Formula & System & Method & Remark & Reaction energy (from the separated reactants to the adsorbed products) [eV] \\
\hline
unpassivated a-HfO$_{2}$ slab without adsorbates & reaction [C4H9S]* + Hf(NMe2)4 → NMe2* + [C4H9S]Hf(NMe2)3 (Hf(NMe2)4 = tetrakis(dimethylamido)hafnium) at a full inhibitor layer of butanethiol (bound by BuSH → C4H9S* + H*; 0.8 per nm²), 1.19 nm² periodic slab model & HSE06-D3(BJ)//r2SCAN+rVV10 & not checked against measurements; in the adsorbed product the ligand only bridges to the surface; one patch of a glass that a learned potential made & -1.33 \\